At the HSE06+D3 level, BiSeBr [P21/m] (using the BiTeBr cell parameters) shows a lowest optical-branch frequency at the BZ center (negative for an imaginary mode) of 32.78 cm⁻¹.
According to HSE, MoMnAl [I4mm] has a lowest optical-branch frequency at the BZ center (negative for an imaginary mode) of 232.8 cm⁻¹.
At the r²SCAN level, VW2 [P-3m1] shows a volume per atom of 15 Å³/atom.
At the r²SCAN+D3(BJ)-ATM level, ordered BaSn0.5Ge0.5O3 [P21] shows a reciprocal of the direction-averaged inverse hole effective mass of 3.584 m_0.
According to DD-PBE0, Zn4OS3 [P-43m] has a theoretical energy gap of 2.5 eV.
According to HSE, CuAlTe2 [I-42d] (+3% biaxial strain parallel to (100), zero out-of-plane strain) has a lowest optical-branch frequency at the BZ center (negative for an imaginary mode) of 60.84 cm⁻¹.
According to HSE, SrCaCuGa [Amm2] has a theoretical energy gap of 0.0 eV.
According to r²SCAN, Cu3PdNi4 [R-3m] has a volume per atom of 11 Å³/atom.
According to Stillinger-Weber (force field), ordered Hg0.8Zn0.2Se0.4Te0.6 [R3m] (remark: without LO-TO splitting) has a top zone-centre optical mode of 289 cm⁻¹.
At the HSE level, Rb2NbCl6 [Fm-3m] shows a DOS near EF (about ±0.2 eV) of 1.092 states/eV per atom.
According to HSE12s, Mo3In [P4/mmm] has a DOS near EF (about ±0.2 eV) of 0.454 states/eV per atom, a mean carrier speed at the Fermi energy of 4.073 10⁵ m/s, a G_VRH of 91.89 GPa, a Hill-averaged Young's modulus of 234.8 GPa, an elastic tensor component C11 of 272.1 GPa and an elastic tensor component C12 of 145.0 GPa.
At the GGA-PBEsol level, Sr3SSe2 [Immm] (remark: doubtful) shows an effective mass of electrons of 0.38 m_0.